Computed values

Calculations on Rh(CH2CHCH2)(CO)2 adsorbed on Si-terminated MnP-type RhSi(011) (axes b < a < c) precovered with 7.6 Cl per nm² (1.58 nm² cell) with rev-vdW-DF2 (remark: this method missed its lab check on clean surfaces; the layer rearranges into a higher form than its reference, and a lower one may exist) yield an Ead (negative = bound) of -1.24 eV and a shift in adsorption energy vs. the clean surface (positive if weaker) of 1.59 eV. With ωB97M-V/SMD//B3LYP-D4 with 12 explicit outer waters and a learned potential's vibrations, we obtain for the aqueous conversion of [Hf(H2PO4)2(H2O)6]²⁺ (square antiprismatic, singlet, ligand bound by 2 phosphoryl O, protonated at phosphoryl O ×4) to [Hf(H2PO4)2(H2O)5]²⁺ (square antiprismatic, singlet, ligand bound by 3 phosphoryl O, protonated at phosphoryl O ×4) (balanced by liquid water; ligand, in any protonation state: phosphate) (remark: not checked against measurements; unsure by about 10 kJ/mol) a standard Gibbs free energy change at 25 °C of 29.0 kJ mol⁻¹.